Calculated properties

YPd2Al in P63/mmc, no. 194 | hybrid DFT (HSE06) | average volume per atom 18.8 Å³ per atom